Hf (P63/mmc), in shear on (10-10) along [-12-10], other stresses relaxed by r2SCAN -> stiffness of the softest long-wavelength acoustic wave (at 10.5% shear strain) 18.3 GPa
TaN (P-6m2), WC-type structure, in shear on (11-20) along [0001], other stresses relaxed by r2SCAN -> stiffness of the softest long-wavelength acoustic wave (at 14% shear strain) 102.6 GPa
aluminum (Al) (Fm3̄m, cubic), constant hydrostatic P = 8 GPa, tension ∥ [111], other σij relaxed, σ and ε referenced to the state under P alone by r2SCAN (remark: past the first instability in r2SCAN) -> stiffness of the softest long-wavelength acoustic wave (at 17.5% tensile strain) 4.2 GPa
germanium telluride (GeTe) (R3m, rhombohedral), polar rhombohedral structure, uniaxial tension along [21̄1̄0], other stresses relaxed by r2SCAN -> stiffness of the softest long-wavelength acoustic wave (at 2.5% tensile strain) 3.6 GPa
cobalt aluminide (CoAl) (Pm3̄m, cubic), under equibiaxial tensile strain in the (100) plane, relaxed along the normal by r2SCAN (remark: run without spin, though a magnetic state lies lower at the highest stress; past the first instability in r2SCAN) -> stiffness of the softest long-wavelength acoustic wave (at 6% biaxial strain) -2.4 GPa, stiffness of the softest long-wavelength acoustic wave (at 10% biaxial strain) -31.8 GPa, stiffness of the softest long-wavelength acoustic wave (at 16% biaxial strain) -42.8 GPa
titanium dioxide (TiO₂) (P4₂/mnm, tetragonal), rutile-type structure, uniaxial tension along [001], other stresses relaxed by r2SCAN (remark: past the first instability in r2SCAN) -> stiffness of the softest long-wavelength acoustic wave (at 1% tensile strain) 48.1 GPa, stiffness of the softest long-wavelength acoustic wave (at 2.5% tensile strain) 51.1 GPa, stiffness of the softest long-wavelength acoustic wave (at 5% tensile strain) 53.9 GPa, stiffness of the softest long-wavelength acoustic wave (at 10% tensile strain) 55.6 GPa, stiffness of the softest long-wavelength acoustic wave (at 17.5% tensile strain) 43.5 GPa, stiffness of the softest long-wavelength acoustic wave (at 27.5% tensile strain) -23.8 GPa
silica (SiO₂) (P4₁2₁2, tetragonal), tetragonal α-cristobalite, [100] shear on (011) planes, relaxed in all other stresses by r2SCAN (remark: past the first instability in r2SCAN) -> stiffness of the softest long-wavelength acoustic wave (at 49% shear strain) -6.8 GPa